DFT results

crystal & case & theory & remark & height of C above the clean surface's top atoms [Å] & displacement of C from the lattice site [Å] & distance from C to the nearest Ti [Å] & Bader charge of C [e] & largest displacement of a host atom [Å] \\
\hline
C substituting for one Ti atom in the first layer of the Ti(0001) surface & structural relaxation displaces carbon from the site & rev-vdW-DF2 & magnetic, but relaxed without spin & -0.85 & 1.79 & 2.04 & -1.81 & 0.27 \\